Simulation summary

γ-brass Ir2Zn11 by DFT-r2SCAN -> dNN(Ir–Zn) 2.58 Å, dNN(Zn–Zn) 2.58 Å
Sr2PdAgP2 (P-6m2) by DFT-r2SCAN -> dNN(Ag–P) 2.46 Å, dNN(Pd–P) 2.46 Å, dNN(Sr–Pd) 3.24 Å
ErPdIn (P-62m, no. 189) by DFT-r2SCAN -> dNN(Pd–In) 2.74 Å, dNN(Er–Pd) 2.99 Å
CrCoNiRh (Pmmm, no. 47) by DFT-r2SCAN -> dNN(Co–Rh) 2.56 Å, dNN(Cr–Ni) 2.56 Å
Ag3GeO4 (P-43n, no. 218) by DFT-r2SCAN -> dNN(Ge–O) 1.77 Å, dNN(Ag–O) 2.29 Å
Ti2CrRh5 (Pbam, no. 55) by DFT-r2SCAN -> dNN(Cr–Rh) 2.56 Å, dNN(Ti–Rh) 2.62 Å
Ba8Cu2Ag (C2/m) by DFT-r2SCAN -> dNN(Ba–Cu) 3.17 Å, dNN(Ba–Ag) 3.19 Å
U4RhGa12 (Im-3m) by DFT-r2SCAN -> dNN(Rh–Ga) 2.50 Å, dNN(Ga–Ga) 2.80 Å, dNN(U–Ga) 3.04 Å
Ba8RhAs3I4 (R-3m, no. 166) by r²SCAN+rVV10 -> dNN(Ba–Rh) 3.13 Å, dNN(Ba–As) 3.23 Å, dNN(Ba–I) 3.65 Å
YScGa2 (Amm2) by DFT-r2SCAN -> dNN(Ga–Ga) 2.56 Å, dNN(Sc–Ga) 2.95 Å, dNN(Y–Ga) 2.96 Å
La3Sc2Se7 (C2/m, no. 12) by r²SCAN+rVV10 -> dNN(Sc–Se) 2.63 Å, dNN(La–Se) 2.93 Å
K6PuBr8 (R-3, no. 148) by r²SCAN+rVV10 -> dNN(Pu–Br) 3.00 Å, dNN(K–Br) 3.26 Å
ordered Cs0.5Na0.5SH (I4/m, no. 87) by DFT-r2SCAN -> dNN(H–S) 1.35 Å, dNN(Na–S) 2.77 Å, dNN(Cs–S) 3.72 Å
Cs3Cd2Cl4F3 (Imm2, no. 44) by r²SCAN+rVV10 -> dNN(Cd–F) 2.24 Å, dNN(Cd–Cl) 2.60 Å, dNN(Cs–F) 3.20 Å, dNN(Cs–Cl) 3.31 Å
VOI2Br (C2/m, no. 12) by r²SCAN+rVV10 -> dNN(V–O) 1.78 Å, dNN(V–Br) 2.33 Å, dNN(V–I) 2.63 Å
GeAsTe3 (P-31m, no. 162) by r²SCAN+rVV10 -> dNN(Ge–Ge) 2.37 Å, dNN(Ge–Te) 2.59 Å, dNN(As–Te) 2.94 Å